First-principles data

At the RPBE//rev-vdW-DF2 level, the reaction Ir(EtCp)(cod)* + H* → Ir(cod)* + EtCpH* on Ir(211) precovered with 5.5 H per nm² (1.82 nm² cell, EtCpH: 1-ethylcyclopentadiene, cod: 1,5-cyclooctadiene) (remark: the barrier may be far too high, as the path may not begin at the reactant's lowest pose; the clean surface's value is doubtful; the barrier may be too low, as DFT didn't follow the whole path; the clean surface was searched harder than the layer; only an estimate, as no saddle converged; the clean surface's cell may differ in width) shows a transition-state destabilisation relative to the clean surface, both energies referenced to the gas (positive = less stable) of 1.73 eV.
According to harmonic transition-state theory on rev-vdW-DF2, the surface reaction SiBr2Cl_ads → SiBrCl_ads + Br_ads on tetragonal MoSi2(110) terminated by both Mo and Si atoms (remark: this method missed its lab check on barriers) has a base-10 logarithm of the forward reaction rate constant in s⁻¹ at 200 °C of 10.0, a base-10 logarithm of the forward reaction rate constant in s⁻¹ at 300 °C of 10.4, a base-10 logarithm of the forward reaction rate constant in s⁻¹ at 400 °C of 10.8 and a log10 of the reverse reaction rate per site in s⁻¹ at unit coverages and 300 °C of 9.9.
At the PBEsol ΔSCF on r2SCAN+rVV10 geometries level, a C atom (in C10H10LaO3; bonded to H, 2 C and La; C-C 1.42 to 1.51 Å, C-La 2.68 Å) of the adsorbed product of the step O-La(C5H5)2* + O3 → O-La(C5H5)(C5H5O3)* (earlier: LaCp3 binds at O-H and loses Cp as CpH) on α-cristobalite SiO2(101) with 4.9 Q³ silanols/nm² (at a coverage of 0.61/nm²) (remark: its lab check passed, but had no case like this; the product may have lower forms) shows an E_B(C 1s) (adsorbate-free surface E_vac = 0, calibrated to one experimental line) of 288.64 eV.
At the transition-state theory on r2SCAN+rVV10 level, 1H-WS2 monolayer (free-standing) with two nearest-possible S vacancies on opposite faces, plus one B atom (remark: not checked against measurements; bonds of the sheet break open; only between two bound sites, not for getting free; leaving the opening costs more; rough, by a factor of ten or more; no tunnelling) shows a common logarithm of the rate per second of passage over the barrier through the sheet, from where it lands, at 25 °C of 0.3, a log10 k₀ (s⁻¹) for barrier crossing through the sheet from the landing site at 25 °C of 12.8, a common logarithm of the rate per second of passage over the barrier through the sheet, from where it lands, at 400 °C of 7.4 and a log10 k₀ (s⁻¹) for barrier crossing through the sheet from the landing site at 400 °C of 12.9.
At the r2SCAN with half a core hole level, an O atom (neighbours Ga at 1.88 Å (which has 4 O), Ga at 1.93 Å (4 O), Ga at 1.94 Å (5 O); 2.36 Å from the defect) at an O vacancy (charge 0; the missing O was bonded to 3 Ga; nearest metals Ga at 1.5 Å, Ga at 1.6 Å, Ga at 2.1 Å, Ga at 3.2 Å and Ga at 3.4 Å) in am-Ga2O3 (broadened by 1 eV, energy scale aligned to the experimental peak of ZnO) (remark: such values missed their lab check; a learned potential made the glass) shows an oxygen K-edge XAS onset (0.25 Mb cross-section threshold) of 531.93 eV, an intensity-weighted mean energy of the O K-edge absorption (528–548 eV) of 539.11 eV, a location of the 1st of 4 maxima in the O K-edge absorption cross-section of 534.9 eV, a photon energy of O K-edge absorption peak 2 of 4 of 536.3 eV, an energy of the 3rd of 4 peaks in the O K-edge XAS spectrum of 537.8 eV and an O K-edge XANES peak energy (peak 4 of 4) of 540.1 eV.
According to r2SCAN+rVV10, an adatom of Sn on free-standing monolayer phosphorene has a stable charge state at midgap Fermi level of 0.00 e.
At the PBEsol on HSE06 geometries level, a defect pair of nitrogen incorporated on the oxygen sublattice and yttrium incorporated on the zirconium sublattice in HfZrO4 (#7) (polar orthorhombic phase, Hf and Zr in alternate (001) planes, charge +1, spin 1/2, on the O site with 2 Hf and 1 Zr at a mean 2.11 Å, about C1 symmetry, nucleus: Hf with 6 O at 2.07 to 2.29 Å and 1 N at 2.23 Å, 2.23 Å from the atom with the most spin) (remark: the isotropic part lacks core polarization) shows an isotropic component of the ¹⁷⁷Hf hyperfine tensor of 8.28 MHz and a dipolar ¹⁷⁷Hf hyperfine coupling constant T (A∥ = a_iso + 2T) of 4.45 MHz.
At the TASK level, interstitial O near the interface of HfO2 on GaN(0001) (3.5 Å into the amorphous HfO2 from interface 1, the Ga face, (0001), of GaN against HfO2, bonded to 3 Hf + 1 O at charge 0, bonded to 4 Hf at charge -2) (remark: one site in one model; includes a wider rearrangement of the stack; not converged with the cell's size; the same calculation in HSE06 missed its lab check) shows an effective correlation energy U for defect charge q = -1 of -0.43 eV.
According to HSE06 on r2SCAN geometries, an O atom (bonded to 3 Ga; 2.96 Å from the defect) at an O vacancy with one H 2.9 Å away (charge -1; as H on metal; the missing O was bonded to 3 Ga; the metals nearest to the vacant site are Ga at 1.6 Å, Ga at 1.6 Å, Ga at 2.1 Å, Ga at 3.4 Å and Ga at 3.4 Å) in amorphous Ga-Zn mixed oxide with a molar Ga-to-Zn ratio of 5:1 (remark: such values missed their lab check; a learned potential made the glass; metals trap two of the electrons) has a ¹⁷O quadrupolar coupling constant C_Q of 5.89 MHz.
At the DFT-HSE06 level, a defect pair of arsenic incorporated on the nitrogen sublattice and boron incorporated on the gallium sublattice in alpha-GaN (total magnetic moment 1 μB for q = +1 and 0 μB for q = 0) (remark: from an extrapolated curve; such barriers missed their lab check, and real ones can be far lower) shows a classical hole trapping barrier from configuration-coordinate potential energy curves, defect charge 0 before capture of 0.01 eV.
According to DFT-r2SCAN, a defect pair of zirconium incorporated on the scandium sublattice and an interstitial hydrogen atom in cubic Sc2O3 (most favourable atomic arrangement for each defect charge) (remark: not checked against measurements) has a lowest principal value of the force dipole tensor at defect charge q = 0 (positive when it dilates the crystal) of 3.5 eV, a median of the three elastic dipole tensor eigenvalues for the defect with charge 0 (positive when the crystal tends to expand) of 4.4 eV and a largest principal value of the elastic dipole tensor in charge state 0 (positive for lattice expansion) of 6.3 eV.
According to rev-vdW-DF2, Mo(CH2CHCH2)4 on H-precovered Mo(110) (11.4 H/nm²) (periodic surface cell of 1.75 square nanometres) has a smallest bond length between C of the adsorbate and Mo of the surface of 2.19 Å, a smallest bond length between H of the adsorbate and Mo of the surface of 2.02 Å, a longest Mo–C bond in the adsorbed species of 2.28 Å, a longest C-C bond length in the adsorbate of 1.51 Å and a longest C–H bond in the adsorbed species of 1.17 Å.
According to PBEsol on HSE06 geometries, Ir on Hf's site in monoclinic HfO2 (P21/c) (charge -2, spin 1/2, about C1 symmetry, nucleus: Hf with 7 O at 2.05 to 2.27 Å and 1 Ir at 2.85 Å, 2.85 Å from the atom with the most spin) (remark: hardly checked against measurements for such a metal; this charge is never the stable one; the isotropic part lacks core polarization) has an isotropic component of the ¹⁷⁷Hf hyperfine tensor of -4.71 MHz and a dipolar ¹⁷⁷Hf hyperfine coupling constant T (A∥ = a_iso + 2T) of -0.41 MHz.
At the HSE06//r2SCAN+rVV10 level, the reaction 1/2 H2(g) → H(surface) on Ge(111) with a full top-site H termination (one H per top Ge atom) after adsorbing 4.8 H per nm² (in-plane supercell area: 1.25 nm2) (remark: r2SCAN+rVV10 missed its lab check on metals; a rebuilt layer, which a real surface needn't reach) shows a cumulative average reaction energy up to this coverage, starting from zero of 0.22 eV and an average reaction energy from 3.2 per nm² to this coverage of 0.14 eV.
At the DFT-r2SCAN level, Os migration by the vacancy mechanism in ZrB2 (P6/mmm) (on Zr's site, paired with a vacancy of Zr) (remark: not checked against measurements; activation energies built on it missed their lab check) shows an E_m in the (001) plane of 5.14 eV, an upper bound on the migration barrier for three-dimensional diffusion of 7.35 eV and a maximum saddle-point energy of the dopant-moving jumps, with the lowest dopant–vacancy pair as zero of 4.23 eV.
According to PBEsol on HSE06+D3(BJ) geometries, an O dangling bond (backed by two Al) with F in place of the O (charge 0; 2.0 Å into the amorphous Al2O3 from the interface; nearest its centre are F at 0.0 Å, Al at 1.8 Å and Al at 2.0 Å) in a stack of amorphous Al2O3 on monolayer MoS2 (remark: atoms' shifts narrowly missed their lab check; one small model of the interface) has a defect-induced initial-state ΔE_B(O 1s) for one atom at a distance of 3.1 Å from the defect center of 0.10 eV, a defect-induced initial-state ΔE_B(Al 2p) for one atom at a distance of 3.2 Å from the defect center of 0.01 eV, a defect-induced initial-state O 1s binding-energy shift for one atom 3.3 Å from the defect center (lower-valued of 2 site types at that distance) of -0.06 eV, a defect-induced chemical shift of the oxygen 1s binding energy (initial state, one atom, higher-valued of 2 environments at 3.3 Å from the defect centre) of 0.07 eV, a defect-induced initial-state ΔE_B(Al 2p) for one atom at a distance of 3.3 Å from the defect center of 0.06 eV and a defect-induced initial-state ΔE_B(Al 2p) for one atom at a distance of 3.5 Å from the defect center of 0.03 eV.
At the DFT-HSE06 level, a defect pair of chlorine incorporated on the oxygen sublattice and zirconium incorporated on the aluminum sublattice in alpha-Al2O3 (q = 0, S = 1, approximate C1 symmetry) (remark: the ground state is unsure) shows an integrated spin density summed over all Al sites of 0.10 electrons, an integrated spin density summed over all Cl sites of 0.13 electrons, an integrated spin density summed over all O sites of 0.49 electrons and an integrated spin density summed over all Zr sites of 1.28 electrons.
At the DFT-HSE06 level, Mg_Ga-H complex near the a-SiO2/a-InGaZnO4 interface (2.7 Å into the a-InGaZnO4 from interface 1) (remark: one site in one model; not checked against measurements) shows an energy gain on capture of a free H atom (positive if bound) without change of the charge state +1 of 4.07 eV, an energy gain on capture of a free H atom (positive if bound) without change of the charge state 0 of 5.01 eV, an energy required to remove the H atom to a free atom, with the Fermi level at the VBM of amorphous InGaZnO4 of 5.21 eV, a hydrogen binding energy (positive when bound, relative to the free atom) for a midgap Fermi level in amorphous InGaZnO4 of 4.70 eV and a detachment energy of hydrogen as a free atom when the Fermi level lies at the conduction band edge of amorphous InGaZnO4 of 3.39 eV.
According to ωB97X-D3(BJ), the gas-phase ligand exchange WH2(O)F2 + SiH4 → WH3(O)F + SiH3F has a new W–H bond length in the first product of 1.69 Å, a W-H Mayer BO (bond formed, product 1) of 0.96, a q_W (Hirshfeld, product 1) of 0.67 e, a Si-F distance (new bond, second product) of 1.61 Å, a Mayer bond order of the second product's new silicon–fluorine bond of 1.06 and a net charge on Si in the second product from Hirshfeld population analysis of 0.43 e.
According to HSE06 on r2SCAN geometries, an O atom (bonded to 1 In, 1 Ga and 1 Zn; 3.06 Å from the defect) at an O vacancy (charge 0; the missing O was bonded to 2 In, 1 Ga and 1 Zn; nearest metals In at 1.9 Å, Ga at 2.2 Å, Zn at 2.4 Å, In at 2.8 Å and Ga at 3.5 Å) in amorphous indium gallium zinc oxide with an atomic ratio of In:Ga:Zn = 2:3:1 (remark: such values missed their lab check; a learned potential made the glass) has a ¹⁷O quadrupolar coupling constant C_Q of 4.66 MHz.
At the LAK on r2SCAN geometries level, an O atom (bonded to 1 In, 1 Ga and 2 Zn; 3.04 Å from the defect) at interstitial H (charge +1; as a hydroxyl; nearest metals Zn at 2.3 Å, Ga at 2.4 Å, Zn at 2.5 Å, Ga at 2.6 Å and Zn at 3.1 Å) in amorphous indium gallium zinc oxide with an atomic ratio of In:Ga:Zn = 1:1:4 (remark: such values missed their lab check; a learned potential made the glass; includes a lasting rearrangement of the glass) shows a ¹⁷O quadrupolar coupling constant C_Q of 1.84 MHz.
According to PBEsol at r2SCAN's lattice, a defect pair of nitrogen incorporated on the oxygen sublattice and strontium incorporated on the lanthanum sublattice in rhombohedral perovskite LaAlO3 (charge +2, C1 symmetry, local vibrational mode: the highest of 3 found about its light atoms) (remark: its lab check passed, but had no case like this) has a harmonic frequency ω of 899 cm-1.
According to PBE0-D3(BJ)//ωB97X-D3(BJ), the gas-phase protolysis Ga(CH3)3 + CH3CH2OH → Ga(CH3CH2O)(CH3)2 + CH4 has an enthalpy change from reactants to products at 298 K of -85.6 kJ/mol.
According to DFT-HSE06, silver incorporated on the beryllium sublattice in bromellite (BeO) (remark: less sure for a partly filled d or f shell; the host's gap may be too narrow) has a donor level (0/+1) above E_v of 1.64 eV, a donor ionization energy (0/+1) of 7.92 eV, an acceptor ionization energy (-1/0) of 2.84 eV, an acceptor level (-1/0) below E_c of 6.73 eV, a transition level (-3/-1) above E_v of 8.98 eV and a transition level (-3/-1) below E_c of 0.58 eV.
According to DFT-r2SCAN, O on S's site next to interstitial H in 2H-MoS2 (P63/mmc) (2H polytype, at the measured lattice, charge 0, Cs symmetry, local vibrational mode: the highest of 4, mainly a stretch of O-H) has a 1D anharmonic fundamental frequency along this mode of 3300 cm-1, a first-overtone band position including anharmonicity of 6305 cm-1, an anharmonically corrected fundamental band position after H-to-D exchange of 2456 cm-1, an anharmonicity-corrected H/D isotopic wavenumber ratio of 1.344 and a (ν_anh − ν_harm)/ν_harm of -6.9 %.
At the r2SCAN molecular dynamics level, one impact of a neutral 25 eV Ar atom on bare (100)-oriented MgO surface (normal incidence, aimed 0.1 Å from the highest atom (O), path passing 0.09 Å from O at the top and 0.10 Å from Mg 2.1 Å below the top, slab at 0 K, depth below the host's highest atom (negative above)) (remark: the total energy wasn't well conserved; one trajectory, not a mean) shows a potential energy change ΔV at 188.4 fs along the trajectory of 9.46 eV.
At the DFT-HSE06 level, cerium incorporated on the magnesium sublattice in MgZnO2 (#26) (ordered alloy) (remark: less sure for a partly filled d or f shell; the host's gap may be too narrow; not checked against measurements) shows a double donor level (+1/+2) above E_v of 1.83 eV and a double donor level (+1/+2) below E_c of 2.04 eV.
At the harmonic transition-state theory on optB88-vdW//rev-vdW-DF2 level, the reaction ZrCp2Cl2* + AlH2* → ZrCp2Cl* + AlH2Cl* on Al-terminated D023-ZrAl3(110) (remark: the same calculation in rev-vdW-DF2 missed its lab check on barriers; the path may rise further; only an estimate, as no saddle converged) shows a 200 °C forward rate constant per site at unit coverages, log10(k/s⁻¹) of 10.3, a 300 °C forward rate constant per site at unit coverages, log10(k/s⁻¹) of 10.7, a 400 °C forward rate constant per site at unit coverages, log10(k/s⁻¹) of 10.9 and a log10 of the reverse reaction rate per site in s⁻¹ at unit coverages and 300 °C of 5.3.
According to TASK on r2SCAN+rVV10 geometries, a capacitor at V = 0 (film: wurtzite AlN (0001), both electrodes: TiN (111) with Ti termination) (8 cation planes thick, rock-salt TiN strained to fit the film, abrupt single-domain model, with 1 N added for each outermost cation at its top interface, at the top electrode) (remark: the same calculation in r2SCAN+rVV10 missed its lab check; an electrode reconstructed; includes any change in the interface's bonding) has an n-type Schottky barrier for P away from the electrode relative to P toward it of 0.82 eV.
According to PBE0-D3(BJ)//ωB97X-D3(BJ), the gas-phase protolysis Ti(CH3)2Cp2 + N2H4 → Ti(NH2NH)(CH3)Cp2 + CH4 (remark: the same calculation in ωB97M-V missed its lab check on activation energies) has a singlet TS enthalpy relative to isolated reactants (T = 298 K) of 95.5 kJ/mol.
According to LAK with a full core hole on r2SCAN geometries, an O atom (of a hydroxyl; neighbours Zn at 1.99 Å (which has 4 O), In at 2.12 Å (6 O), In at 2.55 Å (6 O); H at 0.985 Å; 0.98 Å from the defect) at interstitial H (charge +1; as a hydroxyl; nearest metals Zn at 2.5 Å, Zn at 2.7 Å, Ga at 2.8 Å, In at 2.8 Å and In at 2.9 Å) in amorphous indium gallium zinc oxide with an atomic ratio of In:Ga:Zn = 2:2:1 (remark: such values missed their lab check; a learned potential made the glass) has a shift in the O K-edge absorption threshold with respect to the same atom without the defect of 2.44 eV and an O K-edge XANES centroid shift (same atom, with defect minus without) of 1.01 eV.
At the DFT-r2SCAN level, a free-standing 1.45 nm thick (010) film of TiSi (Pnma) (8 atomic layers) (remark: this method missed its lab check on elements' work functions) shows a Φ of 3.95 eV.